Calculated properties

## monoclinic Hf₀.₅Zr₀.₅O₂, space group P21/c, anion-doped with nitrogen (3.12% of anion sites) and containing 1.56% compensating oxygen vacancies, clamped to the polar phase's (001) plane at -2% biaxial strain, in its own lowest orientation, one quasi-random Hf16Zr16O61N2 cell
r²SCAN+rVV10 results
effective coordination number of N: 3.8
mean bond length of N: 2.118 Å

## Sr/Ge co-doped zinc-blende AlN (4.17% Sr and 4.17% Ge, as fractions of cation sites), stress-free, one quasi-random Al44Sr2Ge2N48 cell
r²SCAN+rVV10 results
effective coordination number of N: 3.8
mean bond length of N: 1.896 Å

## Mg/Mo co-doped zinc-blende GaN (12.5% Mg and 4.17% Mo, as fractions of cation sites), stress-free, one quasi-random Ga40Mg6Mo2N48 cell
r²SCAN+rVV10 results
effective coordination number of N: 3.9
mean bond length of N: 1.952 Å

## B1-phase GaN with Be occupying 8.33% and Ti occupying 8.33% of cation sites, stress-free, one quasi-random Ga40Be4Ti4N48 cell
r²SCAN+rVV10 results
effective coordination number of N: 5.3
mean bond length of N: 2.057 Å

## Be/Ge co-doped zinc-blende GaN (25% Be and 25% Ge, as fractions of cation sites), stress-free, one quasi-random Ga24Be12Ge12N48 cell
r²SCAN+rVV10 results
effective coordination number of N: 3.9
mean bond length of N: 1.877 Å